Calculated properties

the Σ59(553)[1-10] symmetric tilt GB in fcc Cu was studied in r²SCAN, where its radius of the largest sphere that contains no nucleus equals 2.05 angstrom.
Within r²SCAN, the Σ83 (992)[1-10] symmetric tilt grain boundary in bcc Mo is found to have a radius of the largest sphere that contains no nucleus of 2.09 angstrom.
the Σ3 (331)/(5 5 11)[1-10] asymmetric tilt grain boundary in fcc Rh was studied in r²SCAN, where its radius of the largest sphere that contains no nucleus equals 2.04 angstrom.